Within B1WC, Ba4Te2PS7 in P1 (far pair) is found to have a calculated largest Eg near the Fermi energy of 1.462 eV and a calculated occupied-unoccupied gap of 1.462 eV.
Within PET-OMAD-S (machine-learned potential), Y6PbGe3Si4 in P1 is found to have an enthalpy of formation of -0.8 eV per atom.
Sc6TeS4 in No. 12 was studied in PBEsol, where its atomic volume equals 19 Å³/atom.
Within PBEsol, Ge-site As (site 2 of 7) in SnGe6 in No. 44 (1 out of 24) (remark: doubtful: it relaxed to a cell whose proportions differ from the given one's by over 8%) is found to have an energy of substitution of 0.5 eV.
Zn-site Ni (site 1 of 3) in EuZn11 in No. 141 (1 out of 22) was studied in PET-OMat-S (machine-learned potential), where its energy of substitution equals -0.1 eV.
Within HSE06, MnIr2Al4(0001) surface in No. 166 (6.7 Å slab) is found to have an E_vac − EF of 3.9 eV.
Within vdW-DF3-opt1, Au3Ag5In4 in No. 156 is found to have a density of states N(E) averaged over approximately EF ± 0.4 eV of 0.304 states/eV per atom.
The (100) surface of Ta8Ag in I4/mmm (9.6 Å film) was studied in r2SCAN, where its density of states N(E) averaged over approximately EF ± 0.2 eV equals 0.957 states/eV per atom.
Ag2TeI4 in I4/m was studied in r2SCAN, where its me* equals 0.76 m_e.
Within AM05, La3Al2I2 in No. 2 is found to have a density of states N(E) averaged over approximately EF ± 0.4 eV of 0.644 states/eV per atom.
Within r2SCAN, CaLa2P(11-20) surface in No. 166 (6.0 Å slab) is found to have an E_surf of 0.8 J/m^2.
Y3PtAl3Si2(10-10) surface in No. 189 (17.8 Å slab) was studied in LDA, where its density of states N(E) averaged over approximately EF ± 0.2 eV equals 0.349 states/eV per atom.
Within r2SCAN, CaZn2Sn2(100) surface in No. 139 (9.0 Å slab) is found to have an E_vac − EF of 3.9 eV.
MoPd2Au2 in No. 164 was studied in PET-OMat-S (machine-learned potential), where its bulk modulus K equals 154 GPa.
Within r2SCAN+D3(BJ), Zr3S2Se3Te in No. 8 is found to have an enthalpy of formation of -1.6 eV per atom.
The (100) surface of BaCoTe2O8 in C2/m (12.7 Å film) was studied in HISS, where its magnetic moment per atom equals 0.2 μB per atom.
CuGaTeS in No. 9 was studied in r2SCAN, where its median of the optical transition energies equals 4.227 eV and its alloy formation enthalpy from the I-42d parent compounds CuGaTe2 and CuGaS2 equals 39.99 meV/atom.
Within r2SCAN, Zr2VTe4(001) surface in No. 12 (12.1 Å slab) is found to have an E_vac − EF of 4.9 eV.
ordered TaSnS3.5Se0.5 in No. 156 was studied in HSE06+D3(BJ), where its density of states N(E) averaged over approximately EF ± 0.4 eV equals 0.239 states/eV per atom.
BaPd2Ge(11-20) surface in No. 194 (10.9 Å slab) was studied in vdW-DF3-opt1, where its E_vac − EF equals 3.4 eV.
Mg-site In in MgLa2Ir3Ge4 in No. 115 (1 out of 4) was studied in HSE06, where its density of states N(E) averaged over approximately EF ± 0.4 eV equals 0.438 states/eV per atom.
Within PET-OMat-S (machine-learned potential), Al substituting for Ni (11-fold site) in Ni2Sn in P63/mmc (1 in 24) is found to have an energy of substitution of 0.8 eV.
TiCu2 in Cmcm was studied in PBEsol, where its atomic volume equals 13 Å³/atom.
Within r2SCAN+SOC, ZrPt4Pd(010) surface in No. 63 (17.8 Å slab) is found to have an E_vac − EF of 4.7 eV.
Within HSE06, Fe2Ir5Ni2(110) surface in No. 12 (10.6 Å slab) (remark: not the ground state; doubtful: it includes the strain energy of another functional's geometry) is found to have an E_surf of 2.6 J/m^2.
K-site Rb (site 1 of 2) in K2ScTlCl6 in No. 146 (1 out of 8) was studied in AM05, where its calculated largest Eg near the Fermi energy equals 3.461 eV and its calculated occupied-unoccupied gap equals 3.461 eV.
Within r2SCAN0, Al-site Zn in antiperovskite Y3AlC (1 out of 8) (remark: doubtful) is found to have a calculated largest Eg near the Fermi energy of 0.561 eV, a calculated occupied-unoccupied gap of 0.561 eV and a total magnetization of the cell of 5 μ_B.
The (001) surface of IrRh2 in I41/amd (22.8 Å film) was studied in TM, where its density of states N(E) averaged over approximately EF ± 0.2 eV equals 1.320 states/eV per atom.
Ge substituting for Sb (next to 4 Ga) in InGaPSb in P-4m2 (1 in 8) was studied in LDA, where its calculated occupied-unoccupied gap equals 0.000 eV.
Within PBEsol, Mg2Sc3Hf in No. 123 is found to have a density of states N(E) averaged over approximately EF ± 0.4 eV of 1.117 states/eV per atom.
Within mBEEF, Hf2FeIn(110) surface in No. 123 (4.3 Å slab) (remark: doubtful: it includes the strain energy of another functional's geometry) is found to have an E_surf of 1.4 J/m^2.
ordered Hf0.2Ti0.8N in No. 139 was studied in MACE-MPA-0 (machine-learned potential), where its lowest ω_opt(Γ) (< 0 if imaginary) equals 99.39 1/cm.